Computed values

hydroxylated monoclinic ZrO2(-111), with 4.5 bridging OH per nm², surface Zr atom (bonded to 6 O, and to O of the adsorbate; 1.5 Å below the adsorbate-free surface's top heavy atom) beside intact adsorbed acetic acid, coverage 0.75 per nm² by r²SCAN ΔSCF on r²SCAN+rVV10 geometries (remark: its lab check passed, but had no case like this; its calibration, in a metal, may not carry over; at best metastable, as a reacted form is lower; a bond of the surface opens; less sure for a transition metal in a compound) -> Zr 3d5/2 BE (vs. E_vac of the adsorbate-free surface, one-point calibration to experiment) 186.21 eV